First-principles data

P3121 Se (10-10)/Pa-3 MgTe2 (100) heterojunction by r2SCAN+rVV10 with HSE06 band edges => valence-band edge of Se above that of MgTe2 -0.03 eV, conduction-band edge of Se above that of MgTe2 -0.19 eV
P4/nmm AgLaOS (001)/P-4m2 Ga2AsP (100) [zincblende (110)] heterojunction by r2SCAN+rVV10 with HSE06 band edges => valence-band edge of AgLaOS above that of Ga2AsP -0.26 eV, conduction-band edge of AgLaOS above that of Ga2AsP 0.37 eV
Cc Cu2SnS3 (010)/Fm-3m PbSe (110) heterojunction by r2SCAN+rVV10 with HSE06 band edges => valence-band edge of Cu2SnS3 above that of PbSe -0.43 eV
Pnma CaSnO3 (010)/P42/nmc HfO2 (001) heterojunction by r2SCAN+rVV10 with HSE06 band edges => valence-band edge of CaSnO3 above that of HfO2 0.50 eV, conduction-band edge of CaSnO3 above that of HfO2 -1.59 eV
Immm Na2PtO2(001) on Fm-3m CrN(100) by r2SCAN+rVV10 with HSE06 band edges => valence-band edge of Na2PtO2 above that of CrN -0.54 eV, conduction-band edge of Na2PtO2 above that of CrN 1.03 eV
C2/m As2Te3 (100)/P63mc ZnO (10-10) heterojunction by r2SCAN+rVV10 with HSE06 band edges => valence-band edge of As2Te3 above that of ZnO 1.50 eV, conduction-band edge of As2Te3 above that of ZnO -0.36 eV
Pbca PdS2 (001)/Pnma Sb2Se3 (100) heterojunction by r2SCAN+rVV10 with HSE06 band edges => valence-band edge of PdS2 above that of Sb2Se3 0.16 eV, conduction-band edge of PdS2 above that of Sb2Se3 -0.27 eV
Cmc21 Si2N2O(110) on Pm-3m K3OI(110) by r2SCAN+rVV10 with HSE06 band edges => valence-band edge of Si2N2O above that of K3OI -2.35 eV, conduction-band edge of Si2N2O above that of K3OI 1.94 eV